We ran PET-OMat-S (machine-learned potential) on rhombohedral Ga$_{4}$Al$_{3}$Sb$_{7}$ (R3m) (remark: without LO-TO splitting) and found that its highest-frequency Γ mode without LO–TO splitting is 316 1/cm.